Calculated properties

formula	case	functional	remark	E_vac(modified) − E_vac(unmodified), each relative to the potential deep in the slab [eV]
Ge(111), with one Cl on each top Ge atom, after adsorbing 6.4 Cl per nm²	1.25 nm² cell	r²SCAN+rVV10	a rebuilt layer, which a real surface needn't reach; this method missed its lab check on level shifts	-0.05
GaN(10-10) with one OH on each top Ga and one H on each top N, after 2.0 OH per nm² are replaced by Br	surface area of 0.99 nm² per cell	rev-vdW-DF2//r²SCAN+rVV10	-	0.45
(0001) surface of α-quartz SiO2 at 9.7 F nm⁻², after substitution of 1.4 O nm⁻² by 2 F apiece	surface area of 1.44 nm² per cell	HSE06//r²SCAN+rVV10	-	0.01